Computed values

| Crystal | Symmetry | Theory | Remark | Mixing energy relative to Ru and Ir in the P63/mmc structure [meV atom⁻¹] |
|---|---|---|---|---|
| hexagonal Ir7Ru | P-6m2 | revTPSS | doubtful: it includes the strain energy of another functional's geometry | -29.20 |
| IrRu3 | P63/mmc | revTPSS | doubtful: it includes the strain energy of another functional's geometry | -77.07 |